{"formula": "clean amorphous InGaZnO4 surface", "case": "surface Zn atom (bonded to 3 O, and to N of the adsorbate; 1.5 Å below the adsorbate-free surface's top heavy atom) beside intact adsorbed SiH3(NMe2), adsorbed at a surface density of 0.86 × 10¹⁴ per cm²", "xc": "PBEsol ΔSCF on r²SCAN+rVV10 geometries", "remark": "its lab check passed, but had no case like this; one small patch, and a learned potential made the glass; at best metastable, as a reacted form is lower", "Zn 2p3/2 BE shift from the substrate signal [eV]": 0.19}